First-principles data

[PET-MAD] CaNb2O4 [Cmm2], temperature: 1200: difference between the largest and the smallest expansion along the cell's axes, from 300 K to 1200 K, in dynamics under a universal potential = 3.6 10⁻⁶/K